First-principles data

When Mg4Pt2PdAg (space group No. 166) is calculated with PET-OMat-S (machine-learned potential) (remark: without LO-TO splitting), the highest-frequency Γ mode without LO–TO splitting is 282 cm⁻¹.
When a 2D form of TiS2I2 (space group No. 12) (3 layers) is calculated with HSE12s, the valence band maximum below the vacuum level is 6.4 eV.
We ran HISS on antimony at the selenium position (site 3 of 3) in a sheet of In4Se3S (1 in 12) (remark: doubtful) and found that its electron affinity χ is 5.6 eV.
We ran LDA on Ti2BrCl3I2 (space group No. 6) (remark: doubtful: it includes the strain energy of another functional's geometry) and found that its ΔE_mix vs. Cmcm TiBr2I and Cmcm TiCl2I is 1.579 meV atom⁻¹.
When the (100) surface of Ca2ZnO3 (space group Immm) (9.7 Å film) is calculated with PBEsol, the surface formation energy is 1.4 J/m².
When the (100) surface of Fe2Co5Ge (space group Pbam) (9.7 Å film) is calculated with HSE06, the computed electronic band gap is 0.0 eV.
We ran HSE06 on a (10-10)-cut slab of ruthenium monoboride (about 12 Å thick, with C for the outermost B) and found that its DOS near EF (about ±0.2 eV) is 0.241 states/eV per atom.
When a neutral titanium-on-antimony antisite defect in Ti4SiC2Sb (space group No. 187) (32-atom cell, from the pure elements) is calculated with r2SCAN+SOC, the formation energy E_f is 0.2 eV.
When a sheet of MnSnSe4 is calculated with PBEsol, the work function Φ is 5.5 eV.
When InGaTe3 (space group No. 5) is calculated with MACE-MPA-0 (machine-learned potential), the volume is 35 Å^3/atom.
We ran HSE06 on a Pd2AuAg2In2(110) slab (space group No. 12) (11.3 Å film) and found that its work function Φ is 4.0 eV.
When titanium at the phosphorus position in BaMnP2S8 (space group No. 147) (1 in 6) is calculated with r2SCAN, the computed maximum bandgap in the neighbourhood of the Fermi energy is 0.490 eV and the computed E_LUMO − E_HOMO is 0.000 eV.
We ran r2SCAN on VNi14Ga (space group No. 123) (remark: doubtful) and found that its cell parameter a is 4.961 angstrom and its c-axis length is 6.994 angstrom.
When chromium at the manganese position in MnIr2Co (space group No. 123) (1 in 8) is calculated with BEEF-vdW (remark: doubtful), the DOS near EF (about ±0.4 eV) is 1.169 states/eV per atom, the electron spin polarization in an energy window around EF is 44.48 %, the net spin magnetic moment per cell is 14.53 μ_B and the highest spin moment of any atom is 2.937 μ_B.
We ran SevenNet-0 (machine-learned potential) on Pd3AuZn (space group No. 15) and found that its GH is 18.93 GPa, its Young's modulus (Voigt–Reuss–Hill average) is 54.60 GPa, its Voigt-Reuss-Hill Poisson ratio ν_VRH is 0.442, its vL (polycrystal) is 3.842 km s⁻¹, its polycrystalline transverse sound velocity is 1.239 km s⁻¹ and its Debye temperature from elastic wave velocities is 167.8 K.
We ran SevenNet-l3i5 (machine-learned potential) on NaCuCd4In2S8 (space group No. 38) and found that its formation energy per atom is -0.6 eV per atom.